Within r2SCAN, substitutional vanadium on the Zn site in ilmenite-type zinc metastannate (25% V) is found to have an a-axis lattice constant of 5.311 angstrom, a c-axis lattice parameter of 14.10 angstrom, a ⟨d⟩ from the doped site to its 6 NNs of 2.138 angstrom and an atomic volume change ΔΩ/Ω0 of 0.750 %.